Task: estimate the PET-OMat-S (machine-learned potential) result for HfTa2C3 [Immm].
Answer: lowest optical phonon at the zone centre (negative if imaginary) 120.5 cm⁻¹

Task: estimate the DFT (PBE) result for monoclinic Bi1 Sb3 Se3 Te3 [Cm, no. 8].
Answer: lowest optical phonon at the zone centre (negative if imaginary) 30.56 cm⁻¹

Q: What does PBE+D3(BJ) give for rhombohedral Cl4 La1 Rb1 [R-3m, no. 166]?
A: The lowest optical phonon at the zone centre (negative if imaginary) is 47.25 cm⁻¹.

Task: estimate the Stillinger-Weber (force field) result for orthorhombic ordered Cd0.2Zn0.8S0.2Te0.8 [Imm2, no. 44].
Answer: lowest optical phonon at the zone centre (negative if imaginary) 52.35 cm⁻¹

Task: estimate the PET-OMat-S (machine-learned potential) result for trigonal Au1 Li1 Sn2 [P-3m1, no. 164].
Answer: lowest optical phonon at the zone centre (negative if imaginary) 94.32 cm⁻¹

Task: estimate the PET-MAD-S 1.6 (machine-learned potential) result for InAlCTe [R3m].
Answer: lowest optical phonon at the zone centre (negative if imaginary) 76.62 cm⁻¹

Task: estimate the DFT (PBEsol) result for tetragonal ordered RuGa0.5Al0.5 [P4/mmm, no. 123].
Answer: lowest optical phonon at the zone centre (negative if imaginary) 147.0 cm⁻¹

Q: What does r2SCAN meta-GGA give for hexagonal Mo1 N2 Nb1 [P-6m2, no. 187]?
A: The lowest optical phonon at the zone centre (negative if imaginary) is 124.3 cm⁻¹.

Task: estimate the PET-OMat-S (machine-learned potential) result for monoclinic ordered Hf0.5Ti0.5Ge0.5Si1.5 [C2, no. 5].
Answer: lowest optical phonon at the zone centre (negative if imaginary) 125.8 cm⁻¹

Q: What does DFT (PBE) give for MgZn4S5 [R3m]?
A: The lowest optical phonon at the zone centre (negative if imaginary) is 44.93 cm⁻¹.

Task: estimate the Stillinger-Weber (force field) result for orthorhombic ordered HgS0.4Se0.4Te0.2 [Imm2, no. 44].
Answer: lowest optical phonon at the zone centre (negative if imaginary) 34.66 cm⁻¹

Task: estimate the PET-MAD-S 1.6 (machine-learned potential) result for monoclinic Bi1 Sb1 Se1 Te2 [Cm, no. 8].
Answer: lowest optical phonon at the zone centre (negative if imaginary) 35.69 cm⁻¹

Q: What does MACE-MPA-0+D3(BJ) (machine-learned potential) give for tetragonal O6 Sn1 Sr2 Zr1 [I4/m, no. 87]?
A: The lowest optical phonon at the zone centre (negative if imaginary) is -80.06 cm⁻¹.

Q: What does PET-MAD-S 1.6 (machine-learned potential) give for orthorhombic Cu1 In4 [Ccce, no. 68]?
A: The lowest optical phonon at the zone centre (negative if imaginary) is 25.66 cm⁻¹.

Q: What does SevenNet-l3i5 (machine-learned potential) give for tetragonal In1 N3 Sc1 Y1 [I4mm, no. 107]?
A: The lowest optical phonon at the zone centre (negative if imaginary) is 114.6 cm⁻¹.

Task: estimate the PET-OMat-S (machine-learned potential) result for trigonal Hf1 N3 Zr2 [P-3m1, no. 164].
Answer: lowest optical phonon at the zone centre (negative if imaginary) 111.5 cm⁻¹